Formula & Symmetry & System & Functional & Remark & Formation energy E_f [eV] \\
\hline
Ba2 In1 Pd3 & R-3m & In_Ba^0 defect, 24-atom cell, chemical potentials of the pure elements & DFT (PBEsol) & - & 0.16 \\
Cd3STe2 & P3m1 & neutral S vacancy (site 1 of 2), 48-atom cell, from the pure elements & hybrid DFT (HSE06) & doubtful: it includes the strain energy of another functional's geometry & 2.82 \\
Ge1 Si5 & P-6m2 & V_Si^0 defect (site 4 of 5), supercell of 48 atoms, under germanium-rich conditions & DFT (r2SCAN) & doubtful: the cell, or its vacuum, may be too small for this result & 2.94 \\
Bi2 Sc6 Zn1 & P-62m & H_i^0 defect, 27-atom cell, chemical potentials of the pure elements & MACE-MPA-0 (machine-learned potential) & - & -0.89 \\
In1 Mg1 Zr2 & I4/mmm & H_i^0 defect, 32-atom cell, chemical potentials of the pure elements & r2SCAN-L & doubtful: it includes the strain energy of another functional's geometry & -0.63 \\
Co2 F6 Ra1 & P-31m & V_Co^0 defect, 27-atom cell, chemical potentials of the pure elements & DFT (r2SCAN) & doubtful: it includes the strain energy of another functional's geometry & -0.13 \\
Cl5 In1 La4 & P-1 & V_La^0 defect (next to 4 Cl and 2 In), 30-atom cell, chemical potentials of the pure elements & DFT (LDA) & doubtful: it includes the strain energy of another functional's geometry & 1.65 \\
Ir7 Ta1 & Fm-3m & Ta_Ir^0 defect (next to 10 Ir and 2 Ta), supercell of 32 atoms, under iridium-rich conditions & PET-OMAD-S (machine-learned potential) & - & 1.87 \\
InSbCl6 & P312 & neutral O interstitial, 24-atom cell, from the pure elements & PBEsol+D3(BJ) & doubtful: it includes the strain energy of another functional's geometry & 0.29 \\
C1 N1 Ta2 & P-3m1 & V_C^0 defect, 32-atom cell, chemical potentials of the pure elements & MACE-MPA-0 (machine-learned potential) & - & 1.37 \\
Ca2 Hf1 Sb4 Zr1 & P2/m & V_Ca^0 defect (site 1 of 2), 32-atom cell, chemical potentials of the pure elements & BLYP & doubtful: it includes the strain energy of another functional's geometry & 2.73 \\
Si15 Sn1 & P3m1 & V_Si^0 defect (site 11 of 15), supercell of 64 atoms, under tin-rich conditions & MS-PBEl & doubtful: it includes the strain energy of another functional's geometry & 3.09 \\